Computed values

Ca₃Mg₅Zn₁₀ (Cc, No. 9) | r2SCAN | maximum phonon frequency ω_max at the Gamma point (no NAC) 280 1/cm | lowest optical phonon frequency 51 1/cm | Ca vibrational wavenumber (in phase with its own images) 172 1/cm
Bi(IO₃)(SeO₄) (P2₁/c, No. 14), window: 700 1400 | r2SCAN+rVV10 | maximum phonon frequency ω_max at the Gamma point (no NAC) 905 1/cm